formula	symmetry	case	method	remark	largest local magnetic moment (spin contribution) [μB]
Ca3CrN3	Cmcm	(001) surface, 5.0 Å film	LDA	-	0.330
Fe2Pd5	C2/c	(001) slab, 3.5 Å thick film	HSE06	doubtful: the result may have an error that comes from the set-up or the analysis	3.552
K2MnH6	Fm-3m	-	MS0	-	3.010
Ba2RuO2Se2	C2/m	-	AM05	-	1.386
SnSiGe2	Pmm2	neutral Va_Ge center (site 3 of 6), calculated in a cell of 32 atoms	AM05	-	0.000
chalcopyrite CuGaS2	I-42d	Sc substituting for Cu, 1 in 10	r2SCAN	-	0.660
Ti4Cr3N7	I4mm	-	HSEsol	not the ground state	2.488
In3GaAl3P7	Cm	neutral P vacancy (site 1 of 7), 42-atom cell	GAM	-	0.075
TlCoBiCl6	P312	(11-20) slab, 13.4 Å thick film	r2SCAN	-	2.639
Rb2Co2NiS4	Fmmm	-	r2SCAN+rVV10	-	1.013
KNaGdTaO5	P4/nmm	(100) slab, 5.6 Å thick film	HSE06	-	6.905
Ca4FeO5	I4/m	(001) surface, 9.4 Å film	HISS	-	3.668
SrCuCl4	I4/mcm	-	vdW-DF2	-	0.485
CoCu5	Pm	-	HSE12	-	2.041
Sr3PbCu2O6	C2	-	vdW-DF-cx	-	0.000
K2Cu3Se4O12	P-1	-	PBEsol	-	0.636
MnAuO3	P-1	-	WC	not the ground state	3.592
Rb2OsF6	Fm-3m	(111) surface, 14.9 Å film	r2SCAN+D3(BJ)-ATM	-	1.204
Ba2SrO3	Fddd	N_O center (site 1 of 2), site fraction 1/12	LDA	doubtful: differences from other cells or methods may come from unequal k-meshes, smearings or other settings	0.529
Sr3CuPtO6	C2/c	-	PBEsol+U	not the ground state	0.000
Tl2MnCl2Br4	I4/mmm	neutral Cl_i center, calculated in a cell of 36 atoms	TASK	-	3.542
Rb2KVOF5	I4mm	-	vdW-DF2	-	0.977
Ca2VO4	Pbam	(010) slab, 4.6 Å thick film	HSE06	-	0.867
Sr2Cu2SSeF2	P4mm	neutral Cu_Se center, calculated in a cell of 32 atoms	r2SCAN	-	0.064
Ti5VAlC3	R3m	-	r2SCAN	doubtful	1.584
Rb2ReFCl5	I4mm	neutral F vacancy, 36-atom cell	r2SCAN	doubtful: two programs disagree under PBEsol	2.590
CoHfF6	Fm-3m	Cu_Co center, site fraction 1/4	r2SCAN	-	2.769
NaCoF3	Cmcm	(110) slab, 8.5 Å thick film	r2SCAN	-	2.688
Ta2O5	Cmmm	Re_Ta center, site fraction 1/8	r2SCAN+D3(BJ)	doubtful: differences from other cells or methods may come from unequal k-meshes, smearings or other settings	0.962
cubic BaSnO3	Pm-3m	Mo substituting for Sn, 1 in 7	r2SCAN+rVV10	doubtful: differences from other cells or methods may come from unequal k-meshes, smearings or other settings	1.223
Cu2ZrF8	I422	(101) slab, 4.7 Å thick film	r2SCAN+D3(BJ)-ATM	-	0.775
Ba2TbNbO6	I4/m	(100) slab, 8.9 Å thick film	HSE06	-	5.890